Q: What does r2SCAN+rVV10 on rev-vdW-DF2 geometries give for Y adatom on free-standing 1H-TaS2 monolayer with a Ta monovacancy (remark: not checked against measurements; a trap on the path costs more to leave; leaving the opening costs more; noisy, as this method makes the sheet falsely magnetic)?
A: The Eb for penetration through the sheet, from the landing site is 0.10 eV.

Task: estimate the CCSD(T)//PBE0-D3(BJ) result for the gas-phase reaction ZrCl3(NMe2) → ZrHCl3 + MeN=CH2 (remark: not checked against measurements; the saddle lies below the separated products).
Answer: single-step enthalpy barrier at 298 K 185.2 kJ mol⁻¹